[DFT (PBEsol)] GaAl2B2N5 (Cm, No. 8), +5.4% shear strain between [001] and [010]: lowest optical phonon at the zone centre (negative if imaginary) = 171.7 cm⁻¹
[CHGNet 0.3.0 (machine-learned potential)] MnRu2Sn (R-3m): volume = 15.2 Å³/atom
[PET-OMat-S (machine-learned potential)] yttrium silver sulfide (YAgS2) (P212121, No. 19), on the lattice of YAgSe2 (remark: doubtful): lowest optical phonon at the zone centre (negative if imaginary) = 17.12 cm⁻¹
[DFT (r2SCAN)] MgGeSnS3 (P3m1, No. 156): formation energy = -0.68 eV/atom
[DFT (PBEsol)] Pb3SSe2 (P-3m1, No. 164): lattice constant a = 4.268 Å, lattice constant c = 10.45 Å, density = 8.178 g/cm³, mean distance to the nearest neighbour = 3.004 Å
[AM05] CoPt2Al4 (R-3m), +1.2% biaxial strain in the (0001) plane: volume = 14.7 Å³/atom
[GFN1-xTB (tight binding)] Ga3AlPAs3 (Amm2) (remark: without LO-TO splitting): highest zone-center phonon = 328 cm-1
[DFT (PBEsol)] Pb3HgSe4 (P4/mmm): density of states within about 0.2 eV of the Fermi level = 0.189 states/eV per atom, shear modulus (Hill average) = 23.35 GPa, Young's modulus (Hill average) = 61.43 GPa, elastic constant C11 = 83.34 GPa, elastic constant C12 = 51.54 GPa, elastic constant C13 = 29.90 GPa
[DFT (PBEsol)] HfInN2 (P4/mmm): density of states within about 0.4 eV of the Fermi level = 0.275 states/eV per atom, shear modulus (Hill average) = 81.70 GPa, Young's modulus (Hill average) = 216.5 GPa, highest zone-centre vibration of the computed cell = 500.2 cm⁻¹, energy of mixing from HfN and InN in the Fm-3m structure = 201.7 meV/atom, Poisson's ratio (Hill average) = 0.325
[PET-MAD-S 1.6 (machine-learned potential)] In2B5N6P (R3m, No. 160): shear modulus (Hill average) = 46.74 GPa, Young's modulus (Hill average) = 130.6 GPa, elastic constant C11 = 223.4 GPa, elastic constant C12 = 197.5 GPa, elastic constant C13 = 146.2 GPa, elastic constant C33 = 554.0 GPa
[PBEsol+D3(BJ)] NaLaSe2 (R-3m): volume = 26.1 Å³/atom
[DFT (PBEsol)] Na2CaGeCl6 (R3, No. 146): volume = 25.3 Å³/atom
[DFT (PBEsol)] hafnium chromium nitride (Hf2CrN) (Immm, No. 71): magnetic moment = 0.08 μB/atom
[HSE06+D3(BJ)] SnZr3SSe7 (P3m1): theoretical band gap = 0.77 eV
[r²SCAN+SOC] niobium hafnium carbide (NbHf5C6) (P-3m1, No. 164): volume = 12.2 Å³/atom
[DFT (r2SCAN)] MgCdSTe (P3m1, No. 156), +1% uniaxial strain along [0001]: lowest optical phonon at the zone centre (negative if imaginary) = 42.26 cm⁻¹
[DFT (PBEsol)] intermetallic AgAl3 (Cmcm, No. 63): resistivity at 300 K = 6.7 μΩ cm
[DFT (r2SCAN)] Sn3Pb2Si3 (Amm2), at 1 GPa: density of states within about 0.2 eV of the Fermi level = 0.096 states/eV per atom
[WC] strontium chromium niobium oxide (Sr2CrNbO6) (C2/m, No. 12), at 4 GPa (remark: not the ground state): largest spin moment on one atom = 2.525 μB
[DFT (r2SCAN)] stannite Ag2ZnSiSe4 (I-42m): formation energy = -0.44 eV/atom
[SevenNet-0+D3(BJ) (machine-learned potential)] Sn2S3Te (P-3m1), +1% biaxial strain in the (0001) plane, other dimensions held: lowest optical phonon at the zone centre (negative if imaginary) = 42.53 cm⁻¹
[DFT (PBEsol)] Mg2Zn2SeTe3 (Cm, No. 8): transverse speed of sound in a polycrystal = 1.923 km/s, elastic Debye temperature = 209.3 K
[hybrid DFT (HSE06)] Zr4Si2CN (P-3m1, No. 164), on the lattice of Ti4Si2CN (remark: without LO-TO splitting): highest zone-center phonon = 744 cm-1
[HSEsol+SOC] Ba2Cu (C2/m): density of states within about 0.4 eV of the Fermi level = 0.834 states/eV per atom